Computed values

PBEsol gives normal spinel Al₂MgO₄ ((111) in-plane biaxial strain of -2.4%) a lowest ω_opt(Γ) (< 0 if imaginary) of 242.6 cm-1, an average κ_L at 300 K of 40.60 W/(m K), a κ_L (⊥ c, 300 K) of 40.12 W/(m K), a lattice thermal conductivity κ_L along c at 300 K of 41.56 W/(m K) and an average lattice thermal conductivity of the isotopically pure crystal at 300 K of 41.12 W/(m K). As measured, unstrained Al2MgO4 (Fd-3m) has a thermal conductivity of 15 W/(m K) (ceramic). As measured, unstrained Al2MgO4 (spinel, Fd-3m) has a thermal conductivity of 14.6 W/(m K) (300 K) and a thermal conductivity of 15 W/(m K) (single crystal, 298 K). mBEEF predicts that CaAgZnSi2 (I-4m2) has a cell volume per atom of 18.4 Å^3/atom. PET-OMAD-S (machine-learned potential) gives orthorhombic LiNbS₃ (Amm2) a lowest ω_opt(Γ) (< 0 if imaginary) of -130.2 cm-1. r2SCAN+rVV10 predicts that CuHg2GaSe4 (I-4) has a ΔH_f of -0.40 eV per atom. PBEsol gives Cs2PtF2Br2 (Pmm2) (remark: doubtful) a hole eff. mass (directional harmonic avg.) of 5.380 m₀. BEEF-vdW predicts that orthorhombic BrInS (Pmn2₁) (remark: without LO-TO splitting) has a top zone-centre optical mode of 293 cm-1. PBEsol gives tetragonal Co₄Cu₅ (I4/mmm) (lattice fixed to that of Co₄Pt₅) (remark: without LO-TO splitting) a top zone-centre optical mode of 181 cm-1. r2SCAN gives orthorhombic HfO₃Sr (Cmcm) ((010) in-plane biaxial strain of +1.5%) a unit cell dimension a of 8.252 angstrom, a cell parameter along the b axis of 8.139 angstrom, a lattice constant c of 8.306 angstrom, a density ρ of 7.479 g cm⁻³, a mean nearest-neighbour (NN) spacing of 2.191 angstrom and a shortest Hf–neighbor distance in the first coordination shell of 2.066 angstrom. Experimentally, unstrained HfO3Sr (orthorhombic perovskite, Pnma) has a density of 7.6 g/cm³. r2SCAN gives trigonal Ag₂BaSb₂Sr (P3̄m1) a bulk modulus of 45 GPa. HSE06 predicts that orthorhombic AlInNSb (P222₁) (remark: doubtful: it relaxed to a cell whose proportions differ from the given one's by over 8%) has a D(E) averaged from about 0.2 eV below to about 0.2 eV above E_F of 0.331 states/eV per atom. PBEsol predicts that TaHfRu6 (P4/mmm) has a bulk modulus of 278 GPa. LDA predicts that tetragonal CaPb₂SnTe₄ (P4/mmm) ((001) in-plane biaxial strain of -1.2%) has a cell volume per atom of 30.7 Å^3/atom.